Simulation summary

When W-substituted anatase TiO₂ with 2 of the Ti atoms replaced and 1 removed in every 8 formula units (relaxed to zero stress, lowest-energy configuration sampled, SG P2, axes as in ideal anatase, a ≤ b) is calculated with r2SCAN+rVV10 (remark: this method missed its lab check; the cell is polar, so this may be a frozen ferroelectric's response), the frequency of the a-polarised soft phonon is 210 cm^-1, the frequency of the soft mode polarized along b is 210 cm^-1, the soft-mode frequency (E ∥ c) is 456 cm^-1, the relative weight of the soft mode in the phonon part of the permittivity (E ∥ a) is 0.11, the soft-mode share of the b-axis lattice permittivity is 0.11 and the soft-mode fraction of the ionic dielectric constant along c is 0.19.

We ran r2SCAN+rVV10 on a perovskite SrTiO₃ supercell of 8 formula units with 1 Sr vacancy and 1 O vacancy (zero-stress geometry with Cm symmetry, lowest-energy atomic arrangement found, axes chosen so that a_pc ≤ b_pc ≤ c_pc) (remark: this method missed its lab check; functionals disagree on whether it's polar; the cell is polar, so this may be a frozen ferroelectric's response; omits the quantum motion that keeps real SrTiO3 non-polar) and found that its frequency of the a-polarised soft phonon is 196 cm^-1, its frequency of the soft mode polarized along b is 196 cm^-1, its soft-mode frequency (E ∥ c) is 89 cm^-1, its relative weight of the soft mode in the phonon part of the permittivity (E ∥ a) is 0.19, its soft-mode share of the b-axis lattice permittivity is 0.19 and its soft-mode fraction of the ionic dielectric constant along c is 0.81.